Simulation summary

a-GaZnO (Ga:Zn = 2:1), Ga atom (bonded to 4 O; 2.60 Å from the defect) at interstitial H (charge -1; as a hydroxyl; nearest metals Zn at 2.4 Å, Ga at 2.4 Å, Ga at 2.4 Å, Zn at 2.5 Å and Ga at 2.6 Å) by DFT-r2SCAN (remark: not checked against measurements; a learned potential made the glass; metals trap two of the electrons; includes a lasting rearrangement of the glass; without the cell's charged background, about 0.2 eV higher per unit of positive charge; with the core hole its sign may differ) => initial-state Ga 1s binding-energy shift (relative to its element's mean in the defect-free film) -0.40 eV, initial-state Ga 1s binding-energy shift (relative to the same atom without the defect) -0.07 eV
amorphous In-Ga-Zn oxide (In:Ga:Zn = 1:4:1), Ga atom (bonded to 4 O; 3.82 Å from the defect) at interstitial H (charge -1; as a hydroxyl; nearest metals Ga at 2.3 Å, Zn at 2.6 Å, Ga at 2.6 Å, In at 2.8 Å and Zn at 2.9 Å) by DFT-r2SCAN (remark: not checked against measurements; a learned potential made the glass; metals trap two of the electrons, and in HSE06 such forms are almost never as stable as charge +1; includes a lasting rearrangement of the glass; without the cell's charged background, about 0.2 eV higher per unit of positive charge; with the core hole its sign may differ) => initial-state Ga 1s binding-energy shift (relative to its element's mean in the defect-free film) -0.54 eV, initial-state Ga 1s binding-energy shift (relative to the same atom without the defect) -0.01 eV
a-Ga₂O₃, Ga atom (bonded to 5 O; 3.71 Å from the defect) at an O vacancy with one H 2.4 Å away (charge -1; as H on metal; the missing O was bonded to 4 Ga; the metals nearest to the vacant site are Ga at 1.2 Å, Ga at 1.5 Å, Ga at 3.2 Å, Ga at 3.4 Å and Ga at 3.4 Å) by DFT-r2SCAN (remark: not checked against measurements; a learned potential made the glass; metals trap two of the electrons; without the cell's charged background, about 0.2 eV higher per unit of positive charge; with the core hole its sign may differ) => initial-state Ga 1s binding-energy shift (relative to its element's mean in the defect-free film) -0.50 eV, initial-state Ga 1s binding-energy shift (relative to the same atom without the defect) -0.30 eV
amorphous In-Ga oxide (In:Ga = 1:5), Ga atom (bonded to 5 O; 3.72 Å from the defect) at an O vacancy holding two H (charge +2; as one H on metal and a hydroxyl; the missing O was bonded to 3 Ga; nearest metals Ga at 1.9 Å, Ga at 2.2 Å, Ga at 2.3 Å, In at 3.5 Å and Ga at 3.7 Å) by DFT-r2SCAN (remark: not checked against measurements; a learned potential made the glass; without the cell's charged background, about 0.2 eV higher per unit of positive charge; with the core hole its sign may differ) => initial-state Ga 1s binding-energy shift (relative to its element's mean in the defect-free film) -0.32 eV, initial-state Ga 1s binding-energy shift (relative to the same atom without the defect) 0.00 eV